First-principles data

Task: estimate the HSE06 result for the (110) surface of BeGeN2 (I-42d) (5.9 Å film).
Answer: VBM depth below vacuum 6.8 eV